DFT results

| formula | space group | method | volume [Å³ per atom] |
|---|---|---|---|
| BaWPO6 | P312 | vdW-DF-cx | 13.9 |